First-principles data

lead tin sulfide (Pb$_5$SnS$_6$) in P2/m, monoclinic was studied in HSE06, where its formation energy equals -0.5 eV per atom.
Within PBEsol, a (110) slab of strontium vanadium oxide (SrV$_3$O$_8$) in C2/m, monoclinic (9.3 Å thin film) is found to have a largest spin moment on one atom of 0.562 μB.
Within r2SCAN, a substitutional Zr impurity at the Pt site in A15 Nb$_3$Pt (on 1 of 8 sublattice sites) is found to have a substitution energy of 2.0 eV.
Within r2SCAN, zirconium tantalum niobium silicide (Zr$_4$TaNbSi$_4$) in P4/m, tetragonal is found to have a bulk modulus of 162 GPa.
AcLaTl$_2$TeSe$_3$ in Pm, monoclinic was studied in SevenNet-l3i5 (machine-learned potential), where its transverse speed of sound in a polycrystal equals 1.376 km/s and its elastic Debye temperature equals 138.7 K.
Within v2-sregTM, Ag$_6$Cu intermetallic in I4/mmm, tetragonal is found to have a density of states within about 0.4 eV of the Fermi level of 0.273 states/eV per atom.
A (11$\bar{2}$0) slab of nickel boride (NiB$_4$) in R$\bar{3}$m, rhombohedral (10.1 Å thin film) was studied in LDA, where its calculated band gap equals 0.0 eV.
A neutral Ti self-interstitial in hafnium titanium nitride (HfTiN) in P3m1, trigonal (27-atom cell, chemical potentials of the pure elements) was studied in LDA (remark: doubtful: it includes the strain energy of another functional's geometry), where its formation energy equals 2.7 eV.
gadolinium titanium carbide (GdTi$_7$C$_8$) in P4/mmm, tetragonal (distant pair) was studied in HSEsol (remark: doubtful: it includes the strain energy of another functional's geometry), where its interaction energy of the pair (negative for attraction) equals 0.034 eV.
Within r2SCAN, a (010) slab of magnesium vanadium selenide (MgV$_2$Se$_4$) in C2/m, monoclinic (8.5 Å thin film) (remark: doubtful: it includes the strain energy of another functional's geometry) is found to have a surface energy of 0.6 J/m².
Neutral antisite Nb on the Ru sublattice (next to 4 Al, 3 Nb and 1 Ti) in Ti$_2$NbRu$_6$Al$_3$ intermetallic in P$\bar{3}$m1, trigonal (36-atom cell, chemical potentials of the pure elements) was studied in HSE06 (remark: doubtful: it includes the strain energy of another functional's geometry), where its formation energy equals 1.7 eV.
Within PBEsol, Cd$_4$ZnSeTe$_4$ in Cm, monoclinic is found to have a lowest optical phonon at the zone centre (negative if imaginary) of 31.77 cm⁻¹.
A (001) slab of ytterbium nickel arsenide (YbNi$_4$As$_2$) in P4$_2$/mnm, tetragonal (5.5 Å thin film) was studied in PBEsol, where its work function equals 4.1 eV.
A substitutional B impurity at the Si site (site 1 of 4) in Ge$_2$Si$_2$C in Imm2, orthorhombic (on 1 of 20 sublattice sites) was studied in r2SCAN+SOC, where its density of states within about 0.4 eV of the Fermi level equals 0.091 states/eV per atom.
A neutral Ga monovacancy in tantalum gallium boride (Ta$_5$GaB$_2$) in Fmmm, orthorhombic (32-atom cell, chemical potentials of the pure elements) was studied in r2SCAN, where its formation energy equals 4.3 eV.
Within HISS, the (001) surface of Ti2Fe3Pt4 in C2/m (15.3 Å film) is found to have a calculated band gap of 0.0 eV.
A (100) slab of Ca$_3$Mg$_2$Al$_7$ intermetallic in C2/m, monoclinic (9.2 Å thin film) was studied in r2SCAN (remark: doubtful: it includes the strain energy of another functional's geometry), where its surface energy equals 0.9 J/m².
Within PBEsol, HfFe$_2$Al intermetallic in P4/mmm, tetragonal is found to have an elastic constant C13 of 131.5 GPa, an elastic constant C33 of 268.0 GPa, an elastic constant C44 of 100.5 GPa, a largest spin moment on one atom of 0.478 μB and a Poisson's ratio (Hill average) of 0.281.
The (110) surface of CaYAuAg in F-43m (10.1 Å film) was studied in PBEsol, where its density of states within about 0.2 eV of the Fermi level equals 0.757 states/eV per atom.
The (10-10) surface of Ti3Ru2Sn3 in P-62m (6.3 Å film) was studied in PBEsol, where its work function equals 4.3 eV.
Within PBEsol, a (001) slab of gold aluminum sulfide (AuAlS$_2$) in C2/c, monoclinic (8.8 Å thin film) is found to have a surface energy of 0.4 J/m².
A (001) slab of Mg$_2$GaAl$_2$ intermetallic in P2/m, monoclinic (20.7 Å thin film) was studied in r2SCAN (remark: doubtful), where its surface energy equals 1.0 J/m².
Within r2SCAN+D3(BJ)-ATM, Pd is found to have a density of states within about 0.4 eV of the Fermi level of 1.734 states/eV per atom.
palladium silver selenide (Pd$_2$AgSe$_4$) in I4$_1$/amd, tetragonal was studied in r2SCAN, where its density of states within about 0.4 eV of the Fermi level equals 0.477 states/eV per atom.
magnesium hafnium arsenide (MgHfAs) in Fmmm, orthorhombic was studied in r2SCAN+rVV10, where its density of states within about 0.4 eV of the Fermi level equals 0.386 states/eV per atom.
Within rVV10, a substitutional Sc impurity at the W site (next to 6 Se) in TaWSSe$_3$ in P3m1, trigonal (on 1 of 6 sublattice sites) is found to have a density of states within about 0.4 eV of the Fermi level of 0.503 states/eV per atom.
LiAlSe2 in I-42d was studied in LAK (remark: doubtful: it includes the strain energy of another functional's geometry), where its formation energy equals -1.2 eV per atom.
Within HSE06, a substitutional Lu impurity at the Nb site (next to 5 Au and 9 Nb) in Nb$_3$Au$_2$ intermetallic in I4/mmm, tetragonal (on 1 of 15 sublattice sites) is found to have a substitution energy of -0.1 eV.
Pb substituting for Ga in Mg4RhGa in I4/mcm (1 in 4) was studied in OFR2 (remark: doubtful: it includes the strain energy of another functional's geometry), where its substitution energy equals 0.6 eV.
Within LDA, a (100) slab of RuIr$_5$ intermetallic in Cmmm, orthorhombic (5.7 Å thin film) is found to have a work function of 5.2 eV.
Within HISS, the (10-10) surface of hexagonal CsVCl3 in P63/mmc (12.4 Å film) (remark: not the ground state; doubtful: it includes the strain energy of another functional's geometry) is found to have a surface energy of 0.1 J/m².
Mn$_2$FeCo intermetallic in R3m, rhombohedral was studied in MEAM (force field), where its volume equals 12 Å³ per atom.